r²SCAN+rVV10 gives trimethylgallium adsorbed on a full inhibitor layer of (dimethylamino)trimethylsilane (bound by SiMe3(NMe2) + H* → SiC3H9* + C2H7N; 2.7 per nm²), less one molecule per cell, on amorphous Al2O3 with 7.2 OH per nm² (1.11 nm² cell) (remark: one patch of a glass that a learned potential made; the slab has a lower form) a d_min(Ga_molecule–O_surface) of 2.07 angstrom, a height of the precursor's Ga relative to the undisturbed layer's topmost non-H atom of -1.5 angstrom and a total Bader charge of the adsorbed molecule of -0.05 e. r²SCAN+rVV10 gives trimethylgallium adsorbed on amorphous SiO2 with 4.1 OH per 100 Å² of surface (1.45 nm² supercell) (remark: one patch of a glass that a learned potential made; the slab has a lower form) a d_min(Ga_molecule–O_surface) of 2.28 angstrom and a total Bader charge of the adsorbed molecule of 0.02 e.